AlRu (Pm-3m), vacancy-assisted molybdenum migration, on Al's site, paired with a vacancy of Al
functional: RPBE on r2SCAN geometries
remark: the same calculation in r2SCAN missed its lab check; the vacancy wasn't relaxed in its final electronic state
Ea for diffusion at constant cv: 3.70 eV

bare W(110) surface, Ti atom (in Cl2Ti; bonded to 2 Cl, and to 4 W of the surface) of reacted TiCl4 (split into Cl2Ti (on W) and 2 × Cl (on W)), coverage 0.88 per nm²
functional: PBEsol ΔSCF on r2SCAN+rVV10 geometries
remark: its lab check passed, but had no case like this; its calibration, in a metal, may not carry over; other products may be lower; less sure for a transition metal in a compound
Fermi-referenced Ti 2p3/2 XPS binding energy calibrated to a single measured peak: 454.12 eV

Mo(110) (clean) vs. a-Ta2O5 (4.7 OH nm⁻²), initial uptake of MoCl5 after the inhibitor 3-hexyne (100 Pa; a layer with a one-molecule gap in each cell wherever it stays), precursor at 10 Pa
functional: transition-state theory on optB88-vdW//r2SCAN+rVV10 (no better than guessing on published processes)
remark: r2SCAN+rVV10 missed its lab check on sticking probabilities; first steps on ideal surfaces, not a film's selectivity; one patch of a glass that a learned potential made; the slab has a lower form; this approach missed its lab check on selectivity; uptake on Mo(110) may be too high; uptake on Ta2O5 may be too high
log10 of the ratio of the uptake rate on Mo(110) to that on Ta2O5 at 250 °C: 0.0
log10 of the ratio of the uptake rate on Mo(110) to that on Ta2O5 at 400 °C: 0.0
log10 of the ratio of the uptake rate on Mo(110) to that on Ta2O5 at 550 °C: 0.0

Ru(0001) surface with a 1/4 ML p(2×2) oxygen adlayer in hcp hollow sites, C atom (bonded to O and 2 C, and to Ru of the surface) of intact adsorbed hexafluoroacetylacetone (enol), coverage 0.99 per nm²
functional: r2SCAN on r2SCAN+rVV10 geometries
atoms-in-molecules (AIM) charge on C in the ground state: 0.48 e
q_Bader(C) with the core hole (hole charge included): -0.46 e
ΔN_Bader of the adsorbate (core-hole state minus ground state, overestimates charge transfer): 0.80

e + MnOF2 → O + MnF2+ + 2e (dissociative ionization, gas phase)
functional: ωB97M-V//ωB97X-D3(BJ)
remark: not checked against measurements; unsure, as CCSD(T) disagrees
thermodynamic energy threshold E_thr at 0 K: 13.57 eV

gaseous TaCl3(OEt), name: trichloro(ethoxo)tantalum
functional: ωB97M-V without VV10//ωB97X-D3(BJ)
remark: not checked against measurements
electronic contribution to the mean static polarizability: 17.2 Å3

Si(110) with a monolayer of H (one on each outermost Si atom), etch step (*Si)(*SiH)2SiH + HCl(g) → (*Si)(*SiH)2SiCl + H2(g) (HCl replacing H), 1.25 nm² cell
functional: HSE06-D3(BJ)//r2SCAN+rVV10 with a ωB97M-V cluster correction
remark: not checked against measurements; includes a rearrangement after desorption
desorption energy E_des of the volatile product: -0.70 eV

SiI2N(C(CH3)(NCH3))(CH3) adsorbed on Sc/Si-terminated ScSi(010) (axes c < a < b)
functional: rev-vdW-DF2
remark: the program warned about an electronic state; some starts fell apart, so it may be short-lived
d_N–Si of the adsorbed species: 1.81 angstrom
maximum Si–I bond distance in the adsorbate: 2.91 angstrom